Simulation summary

GeWF6 (space group R-3) / r2SCAN+U / electron effective mass mn* (density of states) 22 mₑ / electron effective density of states (Nc) at room temperature 2.6e+21 per cm³ / energy offset of the next same-spin conduction band 0.99 eV / hole effective mass mp* 8.9 mₑ / DOS effective mass m*_DOS (holes) 10 mₑ / effective DOS Nv (T = 300 K) 8.4e+20 per cm³
C9H16O5S (space group P21) / r2SCAN+rVV10 / electron effective mass mn* (density of states) 1.9 mₑ / electron effective density of states (Nc) at room temperature 6.4e+19 per cm³ / energy separation to the next conduction band 0.17 eV / hole effective mass mp* 39 mₑ / DOS effective mass m*_DOS (holes) 13 mₑ / effective DOS Nv (T = 300 K) 1.2e+21 per cm³
RbAg2Br3 (space group Cmcm) / r2SCAN+rVV10 / electron effective mass mn* (density of states) 0.35 mₑ / electron effective density of states (Nc) at room temperature 5.3e+18 per cm³ / energy separation to the next conduction band 1.61 eV / hole effective mass mp* 1.5 mₑ / DOS effective mass m*_DOS (holes) 2.0 mₑ / effective DOS Nv (T = 300 K) 7.1e+19 per cm³
C16H20Cl2FeMnN6O2 (space group P-1) / r2SCAN+rVV10 / electron effective mass mn* (density of states) 3.8 mₑ / electron effective density of states (Nc) at room temperature 1.9e+20 per cm³ / energy offset of the next same-spin conduction band 0.26 eV / ΔE from CBM to opposite-spin CBM 0.00 eV / hole effective mass mp* 33 mₑ / DOS effective mass m*_DOS (holes) 8.1 mₑ
K4HF3 (space group Pm-3m) / DFT-r2SCAN / electron effective mass mn* (density of states) 0.98 mₑ / electron effective density of states (Nc) at room temperature 2.4e+19 per cm³ / energy separation to the next conduction band 1.08 eV / hole effective mass mp* 1.4 mₑ / DOS effective mass m*_DOS (holes) 1.3 mₑ / effective DOS Nv (T = 300 K) 3.8e+19 per cm³
scheelite-type GdVO4 / DFT-r2SCAN / electron effective mass mn* (density of states) 5.5 mₑ / electron effective density of states (Nc) at room temperature 3.3e+20 per cm³ / energy offset of the next same-spin conduction band 0.03 eV / hole effective mass mp* 3.2 mₑ / DOS effective mass m*_DOS (holes) 6.3 mₑ / effective DOS Nv (T = 300 K) 3.9e+20 per cm³
CsLiTiS3 (space group Cmcm) / DFT-r2SCAN / electron effective mass mn* (density of states) 1.4 mₑ / electron effective density of states (Nc) at room temperature 4.1e+19 per cm³ / energy separation to the next conduction band 0.77 eV / hole effective mass mp* 1.0 mₑ / DOS effective mass m*_DOS (holes) 2.7 mₑ / effective DOS Nv (T = 300 K) 1.1e+20 per cm³
Ag2HgCdF8 (space group F222) / DFT-r2SCAN / electron effective mass mn* (density of states) 6.8 mₑ / electron effective density of states (Nc) at room temperature 4.5e+20 per cm³ / energy offset of the next same-spin conduction band 0.03 eV / ΔE from CBM to opposite-spin CBM 1.21 eV / hole effective mass mp* 5.0 mₑ / DOS effective mass m*_DOS (holes) 4.9 mₑ
CrPaRuO6 (space group P-31c) / r2SCAN+U / electron effective mass mn* (density of states) 6.4 mₑ / electron effective density of states (Nc) at room temperature 4.1e+20 per cm³ / energy offset of the next same-spin conduction band 0.00 eV / ΔE from CBM to opposite-spin CBM 0.87 eV / hole effective mass mp* 2.7 mₑ / DOS effective mass m*_DOS (holes) 2.3 mₑ
SrFeO3 (space group C2221) / r2SCAN+U / electron effective mass mn* (density of states) 1.6 mₑ / electron effective density of states (Nc) at room temperature 5e+19 per cm³ / energy offset of the next same-spin conduction band 1.24 eV / hole effective mass mp* 2.1 mₑ / DOS effective mass m*_DOS (holes) 3.1 mₑ / effective DOS Nv (T = 300 K) 1.4e+20 per cm³
H2O (space group C2221) / r2SCAN+rVV10 / electron effective mass mn* (density of states) 0.56 mₑ / electron effective density of states (Nc) at room temperature 1e+19 per cm³ / energy separation to the next conduction band 2.88 eV / hole effective mass mp* 4.5 mₑ / DOS effective mass m*_DOS (holes) 4.9 mₑ / effective DOS Nv (T = 300 K) 2.8e+20 per cm³
RbAuF6 (space group R-3m) / DFT-r2SCAN / electron effective mass mn* (density of states) 18 mₑ / electron effective density of states (Nc) at room temperature 1.9e+21 per cm³ / energy separation to the next conduction band 0.00 eV / hole effective mass mp* 5.5 mₑ / DOS effective mass m*_DOS (holes) 10 mₑ / effective DOS Nv (T = 300 K) 8.4e+20 per cm³
Na3NdHo2Se6 (space group C2/m) / r2SCAN+rVV10 / electron effective mass mn* (density of states) 1.3 mₑ / electron effective density of states (Nc) at room temperature 3.7e+19 per cm³ / energy separation to the next conduction band 0.41 eV / hole effective mass mp* 0.84 mₑ / DOS effective mass m*_DOS (holes) 1.5 mₑ / effective DOS Nv (T = 300 K) 4.7e+19 per cm³
C9H15N3O6S (space group P-1) / r2SCAN+rVV10 / electron effective mass mn* (density of states) 4.3 mₑ / electron effective density of states (Nc) at room temperature 2.2e+20 per cm³ / energy separation to the next conduction band 0.04 eV / hole effective mass mp* 8.0 mₑ / DOS effective mass m*_DOS (holes) 9.6 mₑ / effective DOS Nv (T = 300 K) 7.5e+20 per cm³
Sr2CeCrO6 (space group P21/c) / r2SCAN+U / electron effective mass mn* (density of states) 9.3 mₑ / electron effective density of states (Nc) at room temperature 7.2e+20 per cm³ / energy offset of the next same-spin conduction band 0.00 eV / ΔE from CBM to opposite-spin CBM 1.14 eV / hole effective mass mp* 3.0 mₑ / DOS effective mass m*_DOS (holes) 4.5 mₑ
KFeSeS (space group C2) / r2SCAN+rVV10 / electron effective mass mn* (density of states) 4.2 mₑ / electron effective density of states (Nc) at room temperature 2.1e+20 per cm³ / energy offset of the next same-spin conduction band 0.02 eV / ΔE from CBM to opposite-spin CBM 0.01 eV / hole effective mass mp* 1.2 mₑ / DOS effective mass m*_DOS (holes) 2.0 mₑ
RbZnInBr4 (space group P21/m) / r2SCAN+rVV10 / electron effective mass mn* (density of states) 0.77 mₑ / electron effective density of states (Nc) at room temperature 1.7e+19 per cm³ / energy separation to the next conduction band 0.57 eV / hole effective mass mp* 1.6 mₑ / DOS effective mass m*_DOS (holes) 2.5 mₑ / effective DOS Nv (T = 300 K) 1e+20 per cm³
Rb2LiBrF6 (space group Pmmn) / DFT-r2SCAN / electron effective mass mn* (density of states) 3.4 mₑ / electron effective density of states (Nc) at room temperature 1.6e+20 per cm³ / energy separation to the next conduction band 0.00 eV / hole effective mass mp* 15 mₑ / DOS effective mass m*_DOS (holes) 14 mₑ / effective DOS Nv (T = 300 K) 1.3e+21 per cm³
Sr2FeAuO6 (space group C2/m) / r2SCAN+U / electron effective mass mn* (density of states) 1.0 mₑ / electron effective density of states (Nc) at room temperature 2.6e+19 per cm³ / energy offset of the next same-spin conduction band 0.73 eV / hole effective mass mp* 2.2 mₑ / DOS effective mass m*_DOS (holes) 2.9 mₑ / effective DOS Nv (T = 300 K) 1.2e+20 per cm³
K2Ir(IO3)6 (space group R-3) / DFT-r2SCAN / electron effective mass mn* (density of states) 19 mₑ / electron effective density of states (Nc) at room temperature 2e+21 per cm³ / energy offset of the next same-spin conduction band 1.75 eV / hole effective mass mp* 15 mₑ / DOS effective mass m*_DOS (holes) 13 mₑ / effective DOS Nv (T = 300 K) 1.2e+21 per cm³
baddeleyite TiO2 / DFT-r2SCAN / electron effective mass mn* (density of states) 6.1 mₑ / electron effective density of states (Nc) at room temperature 3.8e+20 per cm³ / energy separation to the next conduction band 0.00 eV / hole effective mass mp* 1.6 mₑ / DOS effective mass m*_DOS (holes) 2.9 mₑ / effective DOS Nv (T = 300 K) 1.2e+20 per cm³ [measured: TiO2 (anatase, I41/amd): hole mass = 0.8 m_e (298 K)]
KAuI2 (space group R-3m) / r2SCAN+rVV10 / electron effective mass mn* (density of states) 0.56 mₑ / electron effective density of states (Nc) at room temperature 1.1e+19 per cm³ / energy separation to the next conduction band 2.23 eV / hole effective mass mp* 1.8 mₑ / DOS effective mass m*_DOS (holes) 3.5 mₑ / effective DOS Nv (T = 300 K) 1.6e+20 per cm³
Sr2LaPaP4 (space group P2/m) / r2SCAN+rVV10 / electron effective mass mn* (density of states) 0.54 mₑ / electron effective density of states (Nc) at room temperature 1e+19 per cm³ / energy separation to the next conduction band 0.05 eV / hole effective mass mp* 0.53 mₑ / DOS effective mass m*_DOS (holes) 0.61 mₑ / effective DOS Nv (T = 300 K) 1.2e+19 per cm³
TlPb2CeBr8 (space group P2/m) / r2SCAN+U / electron effective mass mn* (density of states) 11 mₑ / electron effective density of states (Nc) at room temperature 9.3e+20 per cm³ / energy offset of the next same-spin conduction band 0.00 eV / ΔE from CBM to opposite-spin CBM 0.62 eV / DOS effective mass m*_DOS (holes) 19 mₑ / effective DOS Nv (T = 300 K) 2.1e+21 per cm³